Simulation summary

TaMoN [P4/nmm] (-2.25% biaxial strain in the (110) plane) was studied in DFT-LDA, where its average DOS within approximately ±0.2 eV of the Fermi level equals 0.256 states/eV per atom.
Within DFT (PBE), Ag₂Cu₃NiSn₂ [R3m] (at 3 GPa) is found to have an average DOS within approximately ±0.2 eV of the Fermi level of 0.336 states/eV per atom.
CdBeTiPb₂ [P4/nmm] was studied in DFT (PBEsol) (remark: doubtful), where its average DOS within approximately ±0.2 eV of the Fermi level equals 0.833 states/eV per atom.
Within DFT (PBE), a sheet of AlVTe4 (+1.6% biaxial strain in its plane) is found to have an average DOS within approximately ±0.2 eV of the Fermi level of 0.587 states/eV per atom, a spin polarization ratio near the Fermi energy of 41.31 % and a maximum local spin moment of 1.133 μB.
TiAl [P-6m2] was studied in r2SCAN meta-GGA, where its average DOS within approximately ±0.2 eV of the Fermi level equals 1.080 states/eV per atom and its average band velocity magnitude at E_F equals 3.321 10⁵ m/s.
Within DFT (PBE), Mn₂CoGaN [P4/mmm] (+6.75% shear strain between [100] and [001]) is found to have an average DOS within approximately ±0.2 eV of the Fermi level of 0.869 states/eV per atom, a spin polarization ratio near the Fermi energy of -4.85 %, a maximum local spin moment of 1.514 μB and a ΔE vs. the undeformed cell of 11.99 meV per atom.
Fe₅Pt₂Ni₃ [P2/m] was studied in r2SCAN meta-GGA, where its average DOS within approximately ±0.2 eV of the Fermi level equals 0.592 states/eV per atom, its spin polarization ratio near the Fermi energy equals -51.42 % and its maximum local spin moment equals 2.998 μB.
Ir₂PtNiSi₄ [Pm] (+2.4% uniaxial strain along [100], other dimensions held) was studied in RPBE, where its average DOS within approximately ±0.2 eV of the Fermi level equals 0.269 states/eV per atom.
HfVO₄ [I4̄m2] (-3% biaxial strain in the (001) plane, other dimensions held) was studied in DFT (PBE), where its average DOS within approximately ±0.2 eV of the Fermi level equals 0.519 states/eV per atom, its spin polarization ratio near the Fermi energy equals 95.33 %, its maximum local spin moment equals 1.001 μB, its ΔE vs. the undeformed cell equals 36.43 meV per atom and its average in-plane stress (tensile positive) equals -16.31 GPa.
Within DFT (PBEsol), Li₂InSn [P6₃/mmc] (at 2 GPa) is found to have an average DOS within approximately ±0.2 eV of the Fermi level of 0.513 states/eV per atom.
Hf2CSi [Pmmn] was studied in DFT (PBEsol), where its average DOS within approximately ±0.2 eV of the Fermi level equals 0.254 states/eV per atom.
Co₂Ni₃Cu₂ [R3m] (-1% biaxial strain in the (0001) plane) was studied in AM05, where its average DOS within approximately ±0.2 eV of the Fermi level equals 1.035 states/eV per atom, its spin polarization ratio near the Fermi energy equals -65.41 % and its maximum local spin moment equals 1.707 μB.